formula; space group; case; functional; remark; ionization potential [eV]; experiment
Ga2AlAs3; Imm2; (010) surface, 12.1 Å film; DFT (PBEsol); -; 5.1; -
Ga5As2Sb3; -; (100) slab, slab thickness ca. 8 Å, Miller indices {110} in the underlying cubic lattice, P substitution at the outermost As positions; DFT (PBEsol); -; 4.8; -
Cd2SSe; R-3m; (11-20) slab, 7.9-Å-thick slab; DFT (PBE); -; 5.2; -
AlBN2; P3m1; (11-20) slab, 5.7-Å-thick slab; vdW-DF-cx; -; 5.4; -
RbKS3; Cmc2_1; (100) slab, 7.4-Å-thick slab; DFT (PBEsol); -; 4.6; -
WZ indium arsenide; -; (11-20) slab, 4.3-Å-thick slab; DFT (PBE); -; 5.2; InAs (F-43m): ionisation energy = 5.31 eV (photothreshold)
Hg2SeTe; R3m; (11-20) slab, 9.1-Å-thick slab; HSE03; -; 5.5; -
wurtzite cadmium telluride; -; (10-10) slab, 4.0-Å-thick slab; r2SCAN+rVV10; -; 5.6; CdTe (F-43m): ionisation energy = 5.8 eV
La2ScInO6; P21/c; (010) surface, 8.6 Å film; DFT (PBE); -; 5.4; -
magnesium metagermanate; C2/m; (100) slab, 11.6-Å-thick slab; r2SCAN meta-GGA; -; 7.1; -
Nb2O5; Pmmn; (010) surface, 19.5 Å film; DFT (PBE); -; 5.8; Nb2O5 (phase not stated): ionisation energy = 7.79 eV
silicon diselenide; I-42d; (110) slab, 12.1-Å-thick slab; r2SCAN meta-GGA; -; 6.5; -
disilicon dinitride oxide; Cmc2_1; (010) slab, 11.0-Å-thick slab; DFT (PBEsol); -; 6.6; -
Sb4SSeTe4; Pm; nanosheet, number of layers: 1; PBE+D3(BJ); doubtful; 5.6; -
B2AlAsSb2; P3m1; (11-20) slab, 3.8-Å-thick slab; DFT (PBE); -; 5.1; -
GeSi2; C2/m; (001) slab, 10.1 Å film with H-terminated surfaces; optB86b-vdW; -; 5.0; -
H4CdZnO4; P2/m; nanosheet, 2 ML; PBEsol+D3; -; 4.0; -
cuprite-type Ag2O; Pn-3m; (111) surface, 10.7 Å film; DFT-LDA; -; 5.3; -
lithium chloride; -; (110) slab, approximately 7 Å thick, with Na on the outermost Li sites; DFT (PBE); -; 6.0; -
InGaAlAs3; P3m1; (11-20) slab, 8.2-Å-thick slab; HSEsol; -; 5.6; -
Al3In2GaTe2Se4; -; nanosheet; DFT (PBE); doubtful; 5.8; -
CdSbS2Cl; Pnma; (001) surface, 6.4 Å film; HSE06 hybrid DFT; -; 6.3; -
ilmenite lithium niobate; -; (0001) slab, 4.7-Å-thick slab; DFT (PBEsol); -; 6.6; -
In2Ga2Te2SeS; -; nanosheet; PBE+D3(BJ); -; 5.5; -